Q: What does r²SCAN give for non-crystalline Ta$_{0.51}$Ti$_{0.49}$O$_{2.255}$ (remark: a learned potential made the glass)?
A: The static dielectric constant ε$_0$ is 23.1.

Task: estimate the r2SCAN with HSE06's shift result for non-crystalline Ge$_{0.34}$Sb$_{0.06}$Te$_{0.48}$Se$_{0.12}$ (remark: a learned potential made the glass).
Answer: n(1550 nm) 4.410

Task: estimate the r2SCAN with HSE06's shift result for amorphous Si54B36Zn10 oxide (remark: a learned potential made the glass).
Answer: computed Tauc bandgap E$_g$ 6.28 eV and n(633 nm) 1.506

Task: estimate the r2SCAN with HSE06's shift result for non-crystalline silicon-carbon (40 at.% Si and 60 at.% C, 2.815 g/cm3) (remark: a learned potential made the glass; this method failed a lab check: refractive index).
Answer: n(633 nm) 2.965